[r2SCAN] Sr4PtZr3O12 (P-1, no. 2): average atomic basin volume of strontium from Bader analysis = 16.2 Å3, average atomic basin volume of platinum from Bader analysis = 12.3 Å3, average atomic basin volume of zirconium from Bader analysis = 9.8 Å3, average atomic basin volume of oxygen from Bader analysis = 13.6 Å3
[r2SCAN] Ba2SrMg3 (P4/mmm, no. 123) (remark: metallic, and in good metals electrons carry most of the heat): bulk-to-shear modulus ratio = 1.55, longitudinal sound velocity = 3.33 km/s, shear wave velocity = 1.96 km/s, average sound velocity = 2.18 km/s, Debye characteristic temperature = 189 K, amorphous limit of the lattice thermal conductivity = 0.34 W/(m·K)
[r2SCAN] Y4CuSe2S (P2/m, no. 10): abs. cross section per particle volume (small sphere in water, 400–700 nm) = 26 μm²/μm³, abs. cross section per particle volume (small sphere in water, 700–1350 nm) = 11 μm²/μm³
[r2SCAN+U] Sr2GdWO6 (C2/m, no. 12): average spin moment m_s per Gd site including the moments it induces = 7 μB, average spin moment m_s per W site including the moments it induces = 1 μB